r2SCAN+SOC gives a neutral vacancy on the Mo sublattice (V_Mo) in WMo2CrN4 (P-6m2) (supercell of 32 atoms) a density of states N(E) averaged over approximately E_F ± 0.4 eV of 0.504 states/eV per atom.
LDA (VWN) predicts that Ni substituting for Rh in Nb2IrRh (P4/mmm) (25% Ni) has a density of states N(E) averaged over approximately E_F ± 0.4 eV of 0.828 states/eV per atom.